Calculated properties

Q: What does r2SCAN give for Hf8Zr2C7N (No. 1) (near configuration)?
A: The shortest N···N pair distance d_min is 3.238 Å.

Q: What does HSE06 give for intermetallic RuIrCuAl (No. 99)?
A: The computed energy gap is 0.00 eV.

Q: What does HSE06 give for a Li_{Bi} center (site 2 of 2) in beta-bismuth tantalate (1-in-4 replacement)?
A: The a is 5.354 Å, the b-axis length is 7.663 Å, the unit cell dimension c is 7.776 Å, the average distance from the impurity site to the 7 nearest atoms is 2.498 Å and the relative change in volume per atom is -4.321 %.

Task: estimate the r2SCAN result for a Cl_{Te} center (site 1 of 3) in silver tin telluride (Ag2SnTe3) (No. 43) (1-in-12 replacement).
Answer: a 9.126 Å, b-axis length 27.47 Å, unit cell dimension c 12.83 Å, average distance from the impurity site to the 4 nearest atoms 3.144 Å and relative change in volume per atom -0.494 %

Task: estimate the HSE06 result for a neutral La_{i} center in intermetallic Sr2LaRh (No. 8) (36-atom simulation cell).
Answer: average DOS within approximately ±0.4 eV of the Fermi level 0.708 states/eV per atom

Q: What does r2SCAN give for a neutral Zr vacancy in CaHe2ZrF6 (Fm-3m) (40-atom cell)?
A: The total magnetic moment per cell is 4 μ_B.

Q: What does HSE12s give for a Si_{O} center (site 1 of 3) in tantala (No. 59) (with 10% silicon) (remark: doubtful)?
A: The total magnetic moment per cell is 0.375 μ_B and the maximum spin magnetic moment on a single atom is 0.088 μ_B.

Task: estimate the PBEsol result for Zn substituting for Cu (9-fold site) in KCu3Se2 (C2/m) (1 in 18).
Answer: substitution energy 0.39 eV

Task: estimate the GFN1-xTB (tight binding) result for a N_{S} center in Pt4SSe6Te (No. 1) (1-in-4 replacement).
Answer: average DOS within approximately ±0.4 eV of the Fermi level 0.296 states/eV per atom

Task: estimate the WC result for Y3Ni2AuIn3 (P31m).
Answer: average DOS within approximately ±0.4 eV of the Fermi level 0.637 states/eV per atom

Q: What does PET-OMat-S (machine-learned potential) give for niobium tungsten oxide (NbWO4) (No. 109) (remark: doubtful: it relaxed to a cell whose proportions differ from the given one's by over 8%)?
A: The elastic stiffness c44 is 65.13 GPa, the VRH Poisson's ratio is 0.335, the vL (polycrystal) is 6.132 km s⁻¹, the shear sound speed (polycrystalline) is 3.052 km s⁻¹ and the Debye temperature from elastic wave velocities is 437.4 K.

Task: estimate the PET-OMat-S (machine-learned potential) result for intermetallic Nb11ReAl4 (No. 71) (near configuration).
Answer: energy change ΔE on forming the pair from isolated defects 0.161 eV

Task: estimate the r2SCAN result for the (11-20) face of zirconium cobalt phosphide (ZrCo2P2) (No. 164) (slab thickness = 3.6 Å).
Answer: γ_surf 1.94 J/m^2

Q: What does r2SCAN+rVV10 give for the (110) surface of Cd2HgTe3 (Cmc21) (13.8 Å film)?
A: The γ_surf is 0.28 J/m^2.

Q: What does r2SCAN give for the (110) surface of Hf2CrIn (P4/mmm) (11.5 Å film) (remark: doubtful)?
A: The workfunction is 4.53 eV.

Q: What does r2SCAN give for a (100)-cut slab of intermetallic Pt4In (approximately 9 Å thick, {310} in cubic notation, with nickel replacing the outermost platinum)?
A: The average DOS within approximately ±0.2 eV of the Fermi level is 0.597 states/eV per atom, the DOS spin polarization near EF is -20.49 % and the maximum spin magnetic moment on a single atom is 1.173 μ_B.